- SrLa2MnO6 (space group No. 14): r2SCAN+U max. atomic moment 2.65 Bohr magnetons, saturation magnetic polarisation Js 0.00 T, E(lowest non-FM order) − E(FM) -1 meV per magnetic atom
- Mn4HTe2Br3 (space group P21): r2SCAN+rVV10 max. atomic moment 4.31 Bohr magnetons, saturation magnetic polarisation Js 0.00 T, E(lowest non-FM order) − E(FM) -205 meV per magnetic atom
- Cu4MnFe3In8O20 (space group No. 25): r2SCAN+U max. atomic moment 3.85 Bohr magnetons, saturation magnetic polarisation Js 0.00 T, E(lowest non-FM order) − E(FM) -191 meV per magnetic atom
- NiFeCrS4 (space group Imma): r2SCAN meta-GGA max. atomic moment 3.39 Bohr magnetons, saturation magnetic polarisation Js 0.00 T, E(lowest non-FM order) − E(FM) -36 meV per magnetic atom
- MnFeO2(OH) (space group C2/c): r2SCAN+U+rVV10 max. atomic moment 4.23 Bohr magnetons, saturation magnetic polarisation Js 0.49 T, E(lowest non-FM order) − E(FM) -143 meV per magnetic atom
- BiMoO4 (space group No. 52): r2SCAN+rVV10 (remark: the magnetic order is undecided) max. atomic moment 0.47 Bohr magnetons, saturation magnetic polarisation Js 0.13 T, Fermi-level spin polarization magnitude 75 %, E(lowest non-FM order) − E(FM) 2 meV per magnetic atom
- NbFe6Ga3Al2 (space group No. 10): r2SCAN meta-GGA max. atomic moment 2.54 Bohr magnetons, saturation magnetic polarisation Js 0.00 T, Fermi-level spin polarization magnitude 0.00 %
- CeCoPN (space group No. 129): r2SCAN+rVV10 max. atomic moment 0.74 Bohr magnetons, saturation magnetic polarisation Js 0.00 T, Fermi-level spin polarization magnitude 0.00 %, E(lowest non-FM order) − E(FM) -5.9 meV per magnetic atom
- Ti2MoCr (space group No. 51): r2SCAN meta-GGA max. atomic moment 2.47 Bohr magnetons, saturation magnetic polarisation Js 0.00 T, Fermi-level spin polarization magnitude 0.00 %, E(lowest non-FM order) − E(FM) -245 meV per magnetic atom
- Ba2Sm2Mn2Fe2O11 (space group No. 111): r2SCAN meta-GGA (remark: 4f moments left out) max. atomic moment 3.55 Bohr magnetons, saturation magnetic polarisation Js 0.00 T, E(lowest non-FM order) − E(FM) -165.9 meV per magnetic atom
- manganous oxide (space group No. 194): r2SCAN+U max. atomic moment 4.24 Bohr magnetons, saturation magnetic polarisation Js 0.00 T, E(lowest non-FM order) − E(FM) -89 meV per magnetic atom [lab value: MnO (Fm-3m): ordered moment 5 μB (for Mn, neutron diffraction)]
- Fe3CrO6 (space group No. 206): r2SCAN+U max. atomic moment 3.96 Bohr magnetons, saturation magnetic polarisation Js 0.00 T, E(lowest non-FM order) − E(FM) -95 meV per magnetic atom
- CaCuMgVSe4 (space group No. 11): r2SCAN meta-GGA (remark: the magnetic order is undecided) max. atomic moment 1.94 Bohr magnetons, saturation magnetic polarisation Js 0.14 T, Fermi-level spin polarization magnitude 100 %, E(lowest non-FM order) − E(FM) 0.0 meV per magnetic atom
- VPt2Al3 (space group P212121): r2SCAN meta-GGA max. atomic moment 2.32 Bohr magnetons, saturation magnetic polarisation Js 0.00 T, Fermi-level spin polarization magnitude 0.00 %, E(lowest non-FM order) − E(FM) -46 meV per magnetic atom
- HfMn2C2 (space group No. 166): r2SCAN meta-GGA max. atomic moment 2.30 Bohr magnetons, saturation magnetic polarisation Js 0.96 T, Fermi-level spin polarization magnitude 5 %, E(lowest non-FM order) − E(FM) 15 meV per magnetic atom
- CuSnOF7 (space group Pc): r2SCAN+rVV10 max. atomic moment 1.19 Bohr magnetons, saturation magnetic polarisation Js 0.00 T, E(lowest non-FM order) − E(FM) -42 meV per magnetic atom
- FePdSnGeS4 (space group P1): r2SCAN+rVV10 max. atomic moment 3.36 Bohr magnetons, saturation magnetic polarisation Js 0.00 T, Fermi-level spin polarization magnitude 21 %, E(lowest non-FM order) − E(FM) -90 meV per magnetic atom
- LaMn2N2 (space group P-3m1): r2SCAN meta-GGA max. atomic moment 3.38 Bohr magnetons, saturation magnetic polarisation Js 0.00 T, Fermi-level spin polarization magnitude 0.00 %, E(lowest non-FM order) − E(FM) -509 meV per magnetic atom
- Ba3V4Ag3 (space group No. 63): r2SCAN meta-GGA max. atomic moment 1.97 Bohr magnetons, saturation magnetic polarisation Js 0.00 T, Fermi-level spin polarization magnitude 7 %
- Mg5CrAs4 (space group Pmmn): r2SCAN+rVV10 max. atomic moment 3.21 Bohr magnetons, saturation magnetic polarisation Js 0.00 T, Fermi-level spin polarization magnitude 0.00 %, E(lowest non-FM order) − E(FM) -7 meV per magnetic atom
- SrCu3Al2Os2O12 (space group No. 201): r2SCAN+U max. atomic moment 1.29 Bohr magnetons, saturation magnetic polarisation Js 0.18 T, E(lowest non-FM order) − E(FM) -164.3 meV per magnetic atom
- HfMn2B4 (space group No. 71): r2SCAN meta-GGA max. atomic moment 2.45 Bohr magnetons, saturation magnetic polarisation Js 0.87 T, Fermi-level spin polarization magnitude 6 %, E(lowest non-FM order) − E(FM) 16 meV per magnetic atom
- Lu2RuO5 (space group No. 14): r2SCAN meta-GGA (remark: the magnetic order is undecided) max. atomic moment 1.10 Bohr magnetons, saturation magnetic polarisation Js 0.25 T, E(lowest non-FM order) − E(FM) -1 meV per magnetic atom
- antifluorite dipotassium hexachlororhenate (space group No. 225): r2SCAN+rVV10 max. atomic moment 1.81 Bohr magnetons, saturation magnetic polarisation Js 0.00 T, E(lowest non-FM order) − E(FM) -18 meV per magnetic atom [lab value: ordered moment 2.7 μB (for Re, neutron diffraction)]